Simulation summary

formula  space group  system  method  remark  result
trigonal Sn2AgAu  P3m1  -  r2SCAN  -  N(E) within ~0.4 eV of EF 0.341 states/eV per atom
trigonal V7WN8  P-3m1  -  PBE  -  N(E) within ~0.4 eV of EF 0.415 states/eV per atom
NiO  -  freestanding sheet  WC  -  N(E) within ~0.4 eV of EF 0.896 states/eV per atom; spin polarization around the Fermi energy -45.31 %; maximum spin magnetic moment on a single atom 0.885 μ_B
trigonal Bi2Au3PS6  P-3m1  -  PBEsol  doubtful  N(E) within ~0.4 eV of EF 0.265 states/eV per atom
trigonal Co6TiGe3Si3  P3m1  -  LDA  -  N(E) within ~0.4 eV of EF 0.795 states/eV per atom; maximum spin magnetic moment on a single atom 0.001 μ_B
HfV5N6  P-6m2  -  PBEsol  -  N(E) within ~0.4 eV of EF 0.413 states/eV per atom; Hill shear modulus 199.2 GPa; VRH-averaged elastic modulus E 497.7 GPa; single-crystal elastic constant C11 597.2 GPa; single-crystal elastic constant C12 189.1 GPa; single-crystal elastic constant C13 174.7 GPa
tetragonal Co9NbTaTi  P4mm  biaxial ε∥ = -1%, (001) plane  PW91  -  N(E) within ~0.4 eV of EF 1.189 states/eV per atom; strain energy per atom 2.993 meV atom⁻¹; mean biaxial stress (tension positive) -4.185 GPa
hexagonal Ir3LaGeSi  P-6m2  -  r2SCAN  -  N(E) within ~0.4 eV of EF 0.273 states/eV per atom
trigonal MoWCr2N4  P3m1  biaxial ε∥ = +2.4%, (0001) plane  PBEsol  -  N(E) within ~0.4 eV of EF 0.641 states/eV per atom
La3TiAl2O9  P4/mmm  -2% uniaxial strain along [110]  PBE  -  N(E) within ~0.4 eV of EF 0.191 states/eV per atom; spin polarization around the Fermi energy 27.11 %; maximum spin magnetic moment on a single atom 0.505 μ_B; strain energy per atom 4.103 meV atom⁻¹; uniaxial normal stress (compression negative) -5.618 GPa
rhombohedral Sb  -  -  r²SCAN+D4  -  N(E) within ~0.4 eV of EF 0.134 states/eV per atom
orthorhombic LiCs2Te3  Cmcm  -  PBEsol  doubtful  N(E) within ~0.4 eV of EF 0.418 states/eV per atom